Computed values

r2SCAN run on Pd2In3 (P-3m1) finished: spin polarization P of the electric current (P < 0 for minority spin) = 0.00 %, smallest unscreened plasma frequency for any polarisation direction = 4.75 eV, plasma frequency maximized over polarization directions = 6.19 eV, ρλ figure of merit = 14.9 10⁻¹⁶ Ω m², best-axis resistivity scaling figure of merit ρ_0 × λ = 13.3 10⁻¹⁶ Ω m², highest ρλ among the transport axes = 19.9 10⁻¹⁶ Ω m²
r²SCAN+rVV10 run on YZnSn (P63/mmc) finished: spin polarization P of the electric current (P < 0 for minority spin) = 0.00 %, root-mean-square band velocity at E_F = 6.31 10⁵ m/s, smallest unscreened plasma frequency for any polarisation direction = 4.10 eV, ρλ figure of merit = 16.2 10⁻¹⁶ Ω m², best-axis resistivity scaling figure of merit ρ_0 × λ = 12.2 10⁻¹⁶ Ω m², highest ρλ among the transport axes = 19.3 10⁻¹⁶ Ω m²
r2SCAN run on Fe2P-type Pt2Ge (P-62m) finished: spin polarization P of the electric current (P < 0 for minority spin) = 0.00 %, smallest unscreened plasma frequency for any polarisation direction = 3.77 eV, plasma frequency maximized over polarization directions = 5.11 eV, ρλ figure of merit = 20.9 10⁻¹⁶ Ω m², best-axis resistivity scaling figure of merit ρ_0 × λ = 14.6 10⁻¹⁶ Ω m², highest ρλ among the transport axes = 26.5 10⁻¹⁶ Ω m²
r2SCAN run on tetragonal WSi2 (I4/mmm) finished: spin polarization P of the electric current (P < 0 for minority spin) = 0.00 %, smallest unscreened plasma frequency for any polarisation direction = 2.62 eV, plasma frequency maximized over polarization directions = 2.95 eV, ρλ figure of merit = 51.5 10⁻¹⁶ Ω m², best-axis resistivity scaling figure of merit ρ_0 × λ = 45.4 10⁻¹⁶ Ω m², highest ρλ among the transport axes = 55.3 10⁻¹⁶ Ω m²
r2SCAN run on Mg2Pt2Ga (Immm) finished: spin polarization P of the electric current (P < 0 for minority spin) = 0.00 %, smallest unscreened plasma frequency for any polarisation direction = 5.06 eV, plasma frequency maximized over polarization directions = 8.62 eV, ρλ figure of merit = 11.5 10⁻¹⁶ Ω m², best-axis resistivity scaling figure of merit ρ_0 × λ = 7.3 10⁻¹⁶ Ω m², highest ρλ among the transport axes = 19.4 10⁻¹⁶ Ω m²
r2SCAN run on MgPd5P (P4/mmm) finished: spin polarization P of the electric current (P < 0 for minority spin) = 0.00 %, smallest unscreened plasma frequency for any polarisation direction = 3.89 eV, plasma frequency maximized over polarization directions = 4.84 eV, ρλ figure of merit = 18.4 10⁻¹⁶ Ω m², best-axis resistivity scaling figure of merit ρ_0 × λ = 13.7 10⁻¹⁶ Ω m², highest ρλ among the transport axes = 22.3 10⁻¹⁶ Ω m²
r2SCAN run on rocksalt HfN (Fm-3m) finished: spin polarization P of the electric current (P < 0 for minority spin) = 0.00 %, smallest unscreened plasma frequency for any polarisation direction = 9.35 eV, plasma frequency maximized over polarization directions = 9.35 eV, ρλ figure of merit = 6.6 10⁻¹⁶ Ω m², best-axis resistivity scaling figure of merit ρ_0 × λ = 6.6 10⁻¹⁶ Ω m², highest ρλ among the transport axes = 6.6 10⁻¹⁶ Ω m²
r2SCAN run on Ti2ZnN (P63/mmc) finished: spin polarization P of the electric current (P < 0 for minority spin) = 0.00 %, smallest unscreened plasma frequency for any polarisation direction = 2.65 eV, plasma frequency maximized over polarization directions = 4.02 eV, ρλ figure of merit = 15.0 10⁻¹⁶ Ω m², best-axis resistivity scaling figure of merit ρ_0 × λ = 12.2 10⁻¹⁶ Ω m², highest ρλ among the transport axes = 27.3 10⁻¹⁶ Ω m²
r2SCAN run on Li3Al2 (R-3m) finished: spin polarization P of the electric current (P < 0 for minority spin) = 0.00 %
r2SCAN run on MnFeAs (P-62m) finished: spin polarization P of the electric current (P < 0 for minority spin) = 0.00 %, smallest unscreened plasma frequency for any polarisation direction = 1.82 eV, plasma frequency maximized over polarization directions = 2.68 eV, ρλ figure of merit = 28.8 10⁻¹⁶ Ω m², best-axis resistivity scaling figure of merit ρ_0 × λ = 18.5 10⁻¹⁶ Ω m², highest ρλ among the transport axes = 39.9 10⁻¹⁶ Ω m²
r²SCAN+rVV10 run on Sr4LaTi5O15 (C2/m) finished: spin polarization P of the electric current (P < 0 for minority spin) = 0.00 %, root-mean-square band velocity at E_F = 3.33 10⁵ m/s, smallest unscreened plasma frequency for any polarisation direction = 2.22 eV, ρλ figure of merit = 33.4 10⁻¹⁶ Ω m², best-axis resistivity scaling figure of merit ρ_0 × λ = 32.8 10⁻¹⁶ Ω m², highest ρλ among the transport axes = 34.3 10⁻¹⁶ Ω m²
r²SCAN+rVV10 run on Li2TiAs2 (P-3m1) finished: spin polarization P of the electric current (P < 0 for minority spin) = 0.00 %, root-mean-square band velocity at E_F = 4.03 10⁵ m/s, smallest unscreened plasma frequency for any polarisation direction = 1.90 eV, ρλ figure of merit = 48.8 10⁻¹⁶ Ω m², best-axis resistivity scaling figure of merit ρ_0 × λ = 44.6 10⁻¹⁶ Ω m², highest ρλ among the transport axes = 60.2 10⁻¹⁶ Ω m²